| formula | case | method | remark | E(+1/-1) − E_v, m-HfO₂ [eV] | E_C(m-HfO₂) − E(+1/-1) [eV] | E_t − E_v (+1/-1), a-SiO₂ [eV] | trap level (+1/-1) below E_C of a-SiO₂ [eV] |
|---|---|---|---|---|---|---|---|
| H interstitial (H_i) near the interface, m-HfO₂(001) on a-SiO₂ | 4.4 Å deep in the amorphous SiO₂ measured from interface #2, number of bonds: 1 to O for charge +1 e, 1 to Si for charge -1 e | HSE06 | one site in one model; its depth differs with its charge; this method missed its lab check | 3.66 | 2.03 | 4.26 | 3.21 |